At the rev-vdW-DF2 level, CH₂OH/NbSi₂(10-12) (Si-terminated) (remark: this method missed its lab check) shows a ΔE_f (vs. CH₄(g), H₂O(g), H₂(g)) of 0.64 eV.
At the HSE06 hybrid DFT level, a vacancy of O in HfO2 (Pca21) (in its lowest form at each charge) (remark: the supercell may bias an open shell's anisotropy; its two charges lie on unlike sites or axes; a charge isn't stable at this strain; not checked against measurements) shows a (+1/0) charge transition level above the VBM at +2% biaxial strain in the (001) plane of 3.842 eV.
At the HSE06-D3(BJ)//r2SCAN+rVV10 with a ωB97M-V cluster correction level, the reaction Si2H6(g) + Cl* → SiH3* + SiH3Cl(g) (exchange with a surface group; the two bonds swap partners) at a surface Si atom that is rebonded to a step on Si(001)-(2×1):Cl with rebonded SB steps (4.73 nm² cell) (remark: not checked against measurements; includes a rearrangement after desorption) shows a max(E_j − E_i) over all states i and later states j of the reaction path, including the desorbed state of 2.34 eV.
According to HSE06-D3(BJ)//r2SCAN+rVV10 with a ωB97M-V cluster correction, the etch step (*O)3SiH + HF(g) + H2O(g) → (*O)3SiF + H2(g) + H2O(g) (HF replacing H, with H2O as the proton's relay) on (101)-oriented α-cristobalite SiO₂ with 4.9 single surface silanol groups per square nanometer (1.63 nm² cell) (remark: not checked against measurements) has a coadsorption energy E_coads of both reactant molecules (negative = bound) of -1.25 eV, a reaction energy from separated reactants to separated products of -1.40 eV, an adsorbed product complex energy with respect to the isolated reactants of -2.13 eV and a total desorption energy of the two gaseous products of 0.73 eV.
At the LAK on r2SCAN geometries level, an O atom (neighbours Zn at 1.97 Å (which has 4 O), In at 2.07 Å (5 O), In at 2.21 Å (6 O); 2.57 Å from the defect) at interstitial H (charge 0; as H on metal; nearest metals Zn at 1.7 Å, Zn at 1.8 Å, In at 3.0 Å, Zn at 3.1 Å and Ga at 3.5 Å) in low-density a-InGaZnO₄ model with ρ = 5.24 g·cm⁻³ (remark: a learned potential made the glass; the structure isn't a minimum in HSE06; this form is never the stable one in HSE06) shows an oxygen-17 isotropic hyperfine coupling (HFC) of -24.4 MHz, a ¹⁷O hyperfine principal value (smallest in magnitude) of -13.2 MHz, an oxygen-17 principal hyperfine parameter A of intermediate magnitude of -13.5 MHz and a ¹⁷O hyperfine tensor eigenvalue of greatest magnitude of -46.4 MHz.
At the harmonic transition-state theory on rev-vdW-DF2 level, SiHOC(CF₃)(CHC(CF₃)(O))(ads) → SiOC(CF₃)(CHC(CF₃)(O))(ads) + H(ads) on Rh(111) (remark: this method missed its lab check on barriers) shows a 200 °C forward rate constant, log10(k/s⁻¹) of 11.9, a 300 °C forward rate constant, log10(k/s⁻¹) of 12.2, a 400 °C forward rate constant, log10(k/s⁻¹) of 12.3 and a log10 of the reverse rate coefficient in s⁻¹ per surface site at 300 °C, for unit coverages of the reacting species of 10.2.
At the RPBE ΔSCF on r2SCAN+rVV10 geometries level, a surface Mo atom (bonded to 10 Mo, and to Cl of the adsorbate; 0.1 Å above the adsorbate-free surface's top heavy atom; one of 2 alike) beside intact adsorbed Si(nPr)Cl3 on clean Mo(110) (coverage 0.89 per nm²) (remark: its lab check passed, but had no case like this; at best metastable, as a reacted form is lower) shows a Mo 3d5/2 BE (vs. E_F, one-point calibration to experiment) of 227.72 eV and a Mo 3d5/2 BE shift from the substrate signal of -0.18 eV.
According to RPBE//r2SCAN+rVV10, the reaction Zr(THF)2* + 4 F* → Zr vacancy + ZrF4(THF)2(g) at a top Zr atom (originally bonded to 6 F) on beta-ZrF₄ (100) (1.54 nm² cell) (remark: not checked against measurements) has an energy cost of releasing the etch product from the surface into the gas phase of -0.25 eV.
At the r2SCAN+rVV10 level, SiH2(NMe2)2 adsorbed on Ru(0001), with a full layer of H in fcc hollows (coverage 0.99 per nm², intact) (remark: not checked against measurements) shows an adsorption energy E_ads (negative = exothermic) of -0.64 eV.
At the HSE06 hybrid DFT level, Cu replacing Al in α-Al₂O₃ (R-3c) (charge +1, spin 1/2, about C1 symmetry) shows a total aluminum spin population of 0.00 electrons, a total copper spin population of 0.50 electrons and a total oxygen spin population of 0.50 electrons.
According to PBE0-D3(BJ)//ωB97X-D3(BJ), the gas-phase reaction WCl5 + Si(OCH3)(OSiH3)3 → W(OSi(OSiH3)3)Cl4 + CH3Cl (second reactant: a molecular model of a methoxy group; surface modeled: silica) (remark: not checked against measurements; strong spin-orbit coupling is left out) has a transition-state enthalpy at 298 K (relative to the separated reactants, doublet path, step 2 of 2) of 48.7 kJ/mol.
According to rev-vdW-DF2, AlH(CH3O) adsorbed on Al-terminated Al3Ta(110) has a d(Al–H) in the adsorbate of 1.60 Å.